{"formula": "gallium zinc oxide (amorphous, 1 Ga per 5 Zn)", "case": "Zn atom (bonded to 4 O; 3.90 Å from the defect) at an O vacancy (charge +2; the missing O was bonded to 4 Zn; nearest metals Zn at 2.1 Å, Zn at 2.6 Å, Zn at 2.7 Å, Zn at 2.8 Å and Zn at 3.4 Å)", "xc": "r²SCAN", "remark": "such values missed their lab check; a learned potential made the glass; the sign means little, as η is near 1", "⁶⁷Zn NMR quadrupolar coupling parameter C_Q [MHz]": -23.4, "quadrupolar asymmetry": 0.98}
{"formula": "indium zinc oxide (amorphous, 1 In per 2 Zn)", "case": "Zn atom (neighbours O at 1.89, 1.96 and 2.02 Å; H at 1.68 Å; nearest metal Zn at 2.73 Å; 1.68 Å from the defect) at an O vacancy holding one H (charge +1; as H on metal; the missing O was bonded to 1 In and 3 Zn; nearest metals Zn at 1.7 Å, In at 1.9 Å, Zn at 2.2 Å, Zn at 2.7 Å and In at 3.3 Å)", "xc": "r²SCAN", "remark": "such values missed their lab check; a learned potential made the glass", "⁶⁷Zn NMR quadrupolar coupling parameter C_Q [MHz]": -22.3, "quadrupolar asymmetry": 0.45}
{"formula": "amorphous In-Zn oxide (In:Zn = 1:5)", "case": "Zn atom (bonded to 4 O at 1.90 to 2.16 Å), defect-free, quenched sample 3", "xc": "LAK on r2SCAN geometries", "remark": "such values missed their lab check; a learned potential made the glass", "⁶⁷Zn NMR quadrupolar coupling parameter C_Q [MHz]": 26.2}
{"formula": "amorphous In-Zn oxide (In:Zn = 2:1)", "case": "Zn atom (bonded to 4 O; to 5 O without the defect; 3.98 Å from the defect) at interstitial H (charge -1; as a hydroxyl; nearest metals In at 2.4 Å, In at 2.7 Å, In at 2.7 Å, In at 3.3 Å and In at 3.4 Å)", "xc": "HSE06 on r2SCAN geometries", "remark": "such values missed their lab check; a learned potential made the glass; it may ionize in a larger cell; metals trap two of the electrons, and in HSE06 such forms are almost never as stable as charge +1; the sign means little, as η is near 1", "⁶⁷Zn NMR quadrupolar coupling parameter C_Q [MHz]": -31.6}